[HSE06] tetragonal Zn4SeS2Te [I-4], +1% biaxial strain parallel to (100): calculated E_gap = 2.54 eV
[r2SCAN] orthorhombic intermetallic Ta3W4Ti [Pmm2]: calculated E_gap = 0.00 eV
[r2SCAN] AlLaSn [P4/nmm] (remark: doubtful: two programs disagree under PBEsol): ħω_p (directional average) = 3.245 eV, ħω_p,ab = 3.643 eV
[r²SCAN+SOC] orthorhombic intermetallic Ru5Pt3 [Amm2]: E_f = 0.07 eV/atom